DFT results

Task: estimate the LAK result for a vacancy on an O site in a stack of m-HfO2(010) with TiN(001) electrodes on both sides (6.9 Å from the electrode's outer plane at interface 1, in the monoclinic HfO2, at a site bonded to 4 Hf, 9.4×10¹³ per cm²) (remark: one site in one model; not checked against measurements).
Answer: E^f at EF of the metal electrode, vs. O2 molecules 6.48 eV, electrode scavenging energy for this O, substituting an interior N that is pushed to or towards the interface, negative if favorable 6.74 eV, scavenging energy for moving this site's O into an existing N vacancy in the electrode (negative = favourable) 2.04 eV and energy change on moving this site's O atom to the closer interface (negative if energetically favorable) -0.06 eV